Computed values

- free-standing ZrO2 slab (parent phase: tetragonal P42/nmc, orientation: (101), cation layers: 5), indexed on a 3.6 × 3.6 × 5.2 Å cell, with 6 H2O taken up on each face per 45 Å² cell: r2SCAN+rVV10 (remark: not checked against measurements; some molecules are loosely bound and turn easily; sensitive to the arrangement of H; the k-mesh can miss a band edge) average ionization potential of the two surfaces 5.84 eV, mean electron affinity of the two faces 1.08 eV, theoretical energy gap (counting any surface states) 4.77 eV
- an extra Ga atom in phosphosilicate glass with one P to eight Si, charge 0, mean over cells' lowest sites: r2SCAN meta-GGA (remark: this method missed its lab check; the glass is a bond-switching model) minimum interatomic distance to Ga 1.84 Å
- amorphous Ga-Zn oxide (Ga:Zn = 1:1), O atom (bonded to 2 Ga and 1 Zn; 3.69 Å from the defect) at interstitial H (charge -1; as H on metal; nearest metals Zn at 1.6 Å, Ga at 2.2 Å, Ga at 2.4 Å, Ga at 2.9 Å and Ga at 3.0 Å): r2SCAN meta-GGA (remark: not checked against measurements; a learned potential made the glass; usually not the lowest form at this charge; without the cell's charged background, about 0.2 eV higher per unit of positive charge; with the core hole its sign may differ) O 1s XPS binding energy shift (initial-state approximation) referenced to the mean of all O sites in the defect-free film -0.32 eV, initial-state oxygen 1s core-electron binding energy minus that of the same atom without the defect 0.06 eV
- Hf0.5Zr0.5O2 in the antipolar Pbca structure with a cation-site C doping level of 3.12%, stress-free, one quasi-random Zr16Hf15CO64 cell: DFT (PBEsol) (remark: not checked against measurements) energy relative to the polar orthorhombic Pca2_1 phase -10.7 meV per formula unit